First-principles data

According to ωB97M-V//PBE0-D3(BJ), the gas-phase reaction [GaBr3]2 → 2 GaBr3 has a dissociation enthalpy at 298 K of 81.8 kJ/mol, a Gibbs energy of reaction at 298 K and 1 bar of 30 kJ/mol, a Gibbs energy of reaction at 500 K and 1 bar of -8 kJ/mol and a Gibbs energy of reaction at 700 K and 1 bar of -47 kJ/mol. At the PBE0-D3(BJ) level, the gas-phase reaction [Cu(triaz)]2 → 2 Cu(triaz) (triaz: 1,3-diisopropyltriazenido) (remark: not checked against measurements; the functionals disagree widely) shows a dissociation enthalpy at 298 K of 417.2 kJ/mol and a reaction entropy at 298 K and 1 bar of 232 J/(mol K). At the ωB97M-V//PBE0-D3(BJ) level, the gas-phase reaction [GaCl2(OiPr)]2 → 2 GaCl2(OiPr) (remark: not checked against measurements) shows a dissociation enthalpy at 298 K of 241.0 kJ/mol, a Gibbs energy of reaction at 298 K and 1 bar of 173 kJ/mol, a Gibbs energy of reaction at 500 K and 1 bar of 125 kJ/mol and a Gibbs energy of reaction at 700 K and 1 bar of 78 kJ/mol. According to ωB97M(2)//PBE0-D3(BJ), the gas-phase reaction [BMe2(OAc)]2 → 2 BMe2(OAc) (remark: not checked against measurements) has a dissociation enthalpy at 298 K of 53.9 kJ/mol. According to r²SCAN-D4//PBE0-D3(BJ), the gas-phase reaction [Ta(NMe2)5]2 → 2 Ta(NMe2)5 (remark: not checked against measurements; the dimer is a loose pair) has a dissociation enthalpy at 298 K of 23.3 kJ/mol. At the PBE0-D3(BJ) level, the gas-phase reaction [ZnFCl]2 → 2 ZnFCl (remark: not checked against measurements) shows a dissociation enthalpy at 298 K of 127.0 kJ/mol and a reaction entropy at 298 K and 1 bar of 149 J/(mol K). According to ωB97M(2)//PBE0-D3(BJ), the gas-phase reaction [W(OEt)5]2 → 2 W(OEt)5 (remark: not checked against measurements; a ground state's spin is unsure) has a dissociation enthalpy at 298 K of 170.5 kJ/mol. According to PBE0-D3(BJ), the gas-phase reaction [AlH2(NH2)]2 → 2 AlH2(NH2) (remark: not checked against measurements) has a dissociation enthalpy at 298 K of 242.5 kJ/mol and a reaction entropy at 298 K and 1 bar of 186 J/(mol K). At the PBE0-D3(BJ) level, the gas-phase reaction [Al(iBu)3]2 → 2 Al(iBu)3 shows a dissociation enthalpy at 298 K of 78.0 kJ/mol and a reaction entropy at 298 K and 1 bar of 222 J/(mol K). At the ωB97M(2)//PBE0-D3(BJ) level, the gas-phase reaction [Lu(NMe2)3]2 → 2 Lu(NMe2)3 (remark: not checked against measurements) shows a dissociation enthalpy at 298 K of 283.4 kJ/mol. At the ωB97M(2)//PBE0-D3(BJ) level, the gas-phase reaction [GeEt2]2 → 2 GeEt2 (remark: not checked against measurements) shows a dissociation enthalpy at 298 K of 158.9 kJ/mol. According to PBE0-D3(BJ), the gas-phase reaction [La(nPr)3]2 → 2 La(nPr)3 (remark: not checked against measurements) has a dissociation enthalpy at 298 K of 177.5 kJ/mol and a reaction entropy at 298 K and 1 bar of 193 J/(mol K). According to PBE0-D3(BJ), the gas-phase reaction [AlMe2(SMe)]2 → 2 AlMe2(SMe) (remark: not checked against measurements) has a dissociation enthalpy at 298 K of 190.0 kJ/mol and a reaction entropy at 298 K and 1 bar of 239 J/(mol K). At the r²SCAN-D4//PBE0-D3(BJ) level, the gas-phase reaction [GaMe2Br]2 → 2 GaMe2Br shows a dissociation enthalpy at 298 K of 102.7 kJ/mol. At the ωB97M(2)//PBE0-D3(BJ) level, the gas-phase reaction [Sc(SiMe3)3]2 → 2 Sc(SiMe3)3 (remark: not checked against measurements) shows a dissociation enthalpy at 298 K of 379.8 kJ/mol. At the r²SCAN-D4//PBE0-D3(BJ) level, the gas-phase reaction [SbBr3]2 → 2 SbBr3 (remark: not checked against measurements; the dimer is a loose pair) shows a dissociation enthalpy at 298 K of 23.1 kJ/mol. At the PBE0-D3(BJ) level, the gas-phase reaction [GaH2I]2 → 2 GaH2I (remark: not checked against measurements) shows a dissociation enthalpy at 298 K of 99.8 kJ/mol and a reaction entropy at 298 K and 1 bar of 162 J/(mol K). At the ωB97M(2)//PBE0-D3(BJ) level, the gas-phase reaction [AlMe2(NH2)]2 → 2 AlMe2(NH2) (remark: not checked against measurements) shows a dissociation enthalpy at 298 K of 231.4 kJ/mol. At the PBE0-D3(BJ) level, the gas-phase reaction [BiBr3]2 → 2 BiBr3 (remark: not checked against measurements) shows a dissociation enthalpy at 298 K of 48.6 kJ/mol and a reaction entropy at 298 K and 1 bar of 168 J/(mol K). According to CCSD(T)//PBE0-D3(BJ), the gas-phase reaction [ZrH4]2 → 2 ZrH4 (remark: not checked against measurements) has a dissociation enthalpy at 298 K of 185.6 kJ/mol. At the optB88-vdW//PBE0-D3(BJ) level, the gas-phase reaction Mo2Cl8 → 2 MoCl4 (remark: not checked against measurements; a ground state's spin is unsure) shows a dissociation enthalpy at 298 K of 41.4 kJ/mol. At the RPBE//PBE0-D3(BJ) level, the gas-phase reaction Mo2Br8 → 2 MoBr4 (remark: not checked against measurements; a ground state's spin is unsure) shows a dissociation enthalpy at 298 K of -27.7 kJ/mol. According to PBE0-D3(BJ), the gas-phase reaction [Ga(OH)]2 → 2 Ga(OH) (remark: not checked against measurements) has a dissociation enthalpy at 298 K of 112.0 kJ/mol and a reaction entropy at 298 K and 1 bar of 163 J/(mol K). At the ωB97M(2)//PBE0-D3(BJ) level, the gas-phase reaction [ZnHCl]2 → 2 ZnHCl (remark: not checked against measurements) shows a dissociation enthalpy at 298 K of 73.7 kJ/mol. At the ωB97M(2)//PBE0-D3(BJ) level, the gas-phase reaction [TaI5]2 → 2 TaI5 (remark: not checked against measurements) shows a dissociation enthalpy at 298 K of 85.5 kJ/mol. At the CCSD(T)//PBE0-D3(BJ) level, the gas-phase reaction [BaMe2]2 → 2 BaMe2 (remark: not checked against measurements) shows a dissociation enthalpy at 298 K of 208.6 kJ/mol. According to r²SCAN-D4//PBE0-D3(BJ), the gas-phase reaction [GaH2(NMe2)]2 → 2 GaH2(NMe2) (remark: not checked against measurements) has a dissociation enthalpy at 298 K of 184.9 kJ/mol. According to ωB97M(2)//PBE0-D3(BJ), the gas-phase reaction [Mg(SH)2]2 → 2 Mg(SH)2 (remark: not checked against measurements) has a dissociation enthalpy at 298 K of 177.7 kJ/mol. According to r²SCAN-D4//PBE0-D3(BJ), the gas-phase reaction [Ba(NMe2)2]2 → 2 Ba(NMe2)2 (remark: not checked against measurements) has a dissociation enthalpy at 298 K of 209.0 kJ/mol. According to CCSD(T)//PBE0-D3(BJ), the gas-phase reaction [Ga(SH)3]2 → 2 Ga(SH)3 (remark: not checked against measurements) has a dissociation enthalpy at 298 K of 89.3 kJ/mol. At the ωB97M(2)//PBE0-D3(BJ) level, the gas-phase reaction [AlH2(NEt2)]2 → 2 AlH2(NEt2) (remark: not checked against measurements) shows a dissociation enthalpy at 298 K of 233.0 kJ/mol. At the ωB97M-V//PBE0-D3(BJ) level, the gas-phase reaction [Mg(NEt2)2]2 → 2 Mg(NEt2)2 (remark: not checked against measurements) shows a dissociation enthalpy at 298 K of 232.1 kJ/mol, a Gibbs energy of reaction at 298 K and 1 bar of 162 kJ/mol, a Gibbs energy of reaction at 500 K and 1 bar of 116 kJ/mol and a Gibbs energy of reaction at 700 K and 1 bar of 71 kJ/mol.